Task: estimate the PBEsol on r2SCAN geometries result for Sn on Si's site in Ti3SiC2 in P63/mmc (remark: not checked against measurements).
Answer: solution energy of Sn relative to bulk Sn and bulk Si 0.56 eV

Task: estimate the r²SCAN result for interstitial Br in HfN in Fm-3m (most stable site, Br takes a site of N and pushes that atom out, Br next to 4 N and 6 Hf, host N displaced off the lattice sites, Br taken from HBr with release of H2) (remark: not checked against measurements; the small cell strains the interstitial, raising its energy).
Answer: heat of solution without zero-point correction 10.59 eV and E_sol (with ZPE) 10.61 eV

Q: What does PBE0-D3(BJ) on r2SCAN+rVV10 geometries give for one NH3 molecule in Si44O66 model of amorphous SiOₓ with x = 1.5 (most favorable site in one cell, center to nearest glass atom 2.45 Å before insertion, shortest contact after insertion 2.10 Å for N–Si) (remark: not checked against measurements; the glass is a bond-switching model)?
A: The gas insertion energy E_ins (w.r.t. the free gas, negative for binding) is -0.67 eV.

Task: estimate the r²SCAN result for hydrogen trapped by the titanium vacancy in hexagonal pentatitanium trisilicide (Ti5Si3) in P6_3/mcm, no. 193 (ground-state Ti vacancy site, 5 Ti around H, vacancy formation counted, H referenced to gas-phase H2, removed Ti to the element) (remark: not checked against measurements; a site further from the vacancy may bind it more).
Answer: heat of solution without zero-point correction 2.70 eV and E_sol (with ZPE) 2.70 eV

Task: estimate the r²SCAN result for Li on the Rh site in orthorhombic rhodium monosilicide (RhSi) in Pnma, no. 62 (remark: not checked against measurements).
Answer: solution energy of Li relative to bulk Li and bulk Rh 1.68 eV

Q: What does r²SCAN give for an extra Si atom in amorphous TiN (relaxed from the largest voids, mean over sites) (remark: not checked against measurements; a learned potential made the glass; the glass settled further at some sites)?
A: The solution energy referenced to bulk Si is 0.62 eV.

Q: What does PBEsol on r2SCAN geometries give for nickel interstitial in amorphous TiSi2O6 (charge state 0, averaged over the lowest-energy site in each cell) (remark: not checked against measurements; a learned potential made the glass; an electronic state is unsure)?
A: The solution energy referenced to bulk Ni is 1.46 eV and the solution energy relative to a free nickel atom is -4.00 eV.

Task: estimate the r2SCAN+rVV10 result for one N2 molecule in borosilicate glass with four B to 15 Si (modelled as Si30B8O72) (at one cell's lowest site, centred 3.16 Å from the nearest atom of the undisturbed glass, closest contact N to O 3.08 Å) (remark: not checked against measurements; the glass is a bond-switching model).
Answer: gas insertion energy E_ins (w.r.t. the free gas, negative for binding) -0.32 eV and zero-point energy (ZPE) contribution to the energy of solution 0.03 eV

Task: estimate the r²SCAN result for Li on the Ta site in tetragonal Ta4N5 in I4/m, no. 87 (element-rich limits at μ_i = μ_i(pure element) or where a vacancy formation energy reaches zero, other compounds neglected) (remark: not checked against measurements).
Answer: Li impurity formation energy in the Ta-rich limit, referenced to bulk Li -0.07 eV and Li impurity formation energy in the N-rich limit, referenced to bulk Li -2.02 eV

Task: estimate the r²SCAN result for fluorine trapped by the carbon vacancy in hexagonal Ta2AlC in P6_3/mmc, no. 194 (F at C vacancy, 3 Ta and 3 Al neighbours, vacancy formation included, F from HF releasing H2, elemental C reference) (remark: not checked against measurements; a site further from the vacancy may bind it more).
Answer: heat of solution without zero-point correction 3.51 eV and E_sol (with ZPE) 3.47 eV

Task: estimate the RPBE on r2SCAN geometries result for Mg on Mo's site in Mo3Al in Pm-3n (remark: not checked against measurements).
Answer: solution energy of Mg relative to bulk Mg and bulk Mo 1.77 eV

Task: estimate the RPBE on r2SCAN geometries result for Ge on the Al site in trigonal Ni2Al3 in P-3m1, no. 164 (most stable of the symmetry-inequivalent sites) (remark: not checked against measurements).
Answer: solution energy of Ge relative to bulk Ge and bulk Al 0.47 eV

Q: What does r2SCAN on r2SCAN+rVV10 geometries give for one Ar atom in amorphous-phase HfAl2O5 (most favorable site in one cell, center to nearest glass atom 0.64 Å before insertion, shortest contact after insertion 2.63 Å for Ar–Al) (remark: not checked against measurements; a learned potential made the glass; bonds of the glass change)?
A: The gas insertion energy E_ins (w.r.t. the free gas, negative for binding) is 1.47 eV.

Task: estimate the PBEsol on rescaled r2SCAN geometries result for Cl trapped at a vacancy of W in WC in P-6m2 (Cl next to 5 W and 5 C, host C displaced off the lattice sites, including the vacancy's formation, Cl taken from Cl2 gas, removed W referred to the pure element) (remark: not checked against measurements).
Answer: heat of solution without zero-point correction 8.23 eV and ZPE-corrected solution energy (ZPE from r2SCAN) 8.28 eV

Task: estimate the RPBE on r2SCAN geometries result for a substitutional Sn impurity in hexagonal zirconium (Zr) in P6_3/mmc, no. 194 (remark: not checked against measurements).
Answer: solution energy of Sn relative to bulk Sn -1.17 eV

Task: estimate the RPBE on r2SCAN geometries result for antimony interstitial in amorphous W4N (inserted into the largest voids, then relaxed, average over sites) (remark: not checked against measurements; a learned potential made the glass).
Answer: solution energy referenced to bulk Sb 1.85 eV

Task: estimate the r2SCAN+rVV10 on rescaled r2SCAN geometries result for oxygen trapped by the nickel vacancy in cubic nickel disilicide (NiSi2) in Fm-3m, no. 225 (O coordinated by 2 Si, vacancy formation energy included, O from H2O releasing H2, removed Ni referenced to elemental Ni) (remark: not checked against measurements).
Answer: heat of solution without zero-point correction 2.80 eV and ZPE-corrected solution energy (ZPE from r2SCAN) 2.58 eV

Task: estimate the optB86b-vdW on r2SCAN geometries result for Pt on the W site in trigonal tungsten semicarbide (W2C) in P-31m, no. 162 (element-rich limits at μ_i = μ_i(pure element) or where a vacancy formation energy reaches zero, other compounds neglected) (remark: not checked against measurements).
Answer: Pt impurity formation energy in the W-rich limit, referenced to bulk Pt 1.37 eV and Pt impurity formation energy in the C-rich limit, referenced to bulk Pt 1.29 eV

Task: estimate the r²SCAN result for Cd on the Si site in cubic ruthenium monosilicide (RuSi) in Pm-3m, no. 221 (remark: not checked against measurements; may not be converged with the cell's size).
Answer: solution energy of Cd relative to bulk Cd and bulk Si 1.94 eV

Task: estimate the RPBE on r2SCAN geometries result for Hf on the Mo site in hexagonal molybdenum monocarbide (MoC) in P-6m2, no. 187 (remark: not checked against measurements).
Answer: solution energy of Hf relative to bulk Hf and bulk Mo 0.61 eV

Task: estimate the r²SCAN result for Hf on the Zr site in cubic zirconium monocarbide (ZrC) in Fm-3m, no. 225 (element-rich limits at μ_i = μ_i(pure element) or where a vacancy formation energy reaches zero, other compounds neglected) (remark: not checked against measurements).
Answer: Hf impurity formation energy in the Zr-rich limit, referenced to bulk Hf -1.11 eV and Hf impurity formation energy in the C-rich limit, referenced to bulk Hf -2.25 eV

Q: What does optB86b-vdW on r2SCAN geometries give for the Ni interstitial in hexagonal vanadium aluminium carbide (V2AlC) in P6_3/mmc, no. 194 (remark: not checked against measurements)?
A: The solution energy of Ni relative to bulk Ni is 1.34 eV.

Task: estimate the PBEsol on r2SCAN geometries result for Nb on the Al site in tetragonal copper dialuminide (CuAl2) in I4/mcm, no. 140 (remark: not checked against measurements).
Answer: solution energy of Nb relative to bulk Nb and bulk Al 0.32 eV

Task: estimate the r2SCAN+rVV10 on rescaled r2SCAN geometries result for the I interstitial in hexagonal tantalum mononitride (TaN) in P-6m2, no. 187 (kick-out geometry (lowest energy), I in the N site with the ejected N nearby, neighbours of I: 4 N, 6 Ta, host N moved off lattice positions, I source HI, by-product H2) (remark: not checked against measurements; the small cell strains the interstitial, raising its energy).
Answer: heat of solution without zero-point correction 16.04 eV and ZPE-corrected solution energy (ZPE from r2SCAN) 16.08 eV